Formula, Space group, System, Theory, Result
PtS2, -, "sheet, +1.2% biaxial strain in its plane", HSE06@PBE, ionization potential (IP) 7.00 eV
WMoGeSi3, P4mm, -, DFT (PBEsol), density of states within about 0.2 eV of the Fermi energy 0.095 states/eV per atom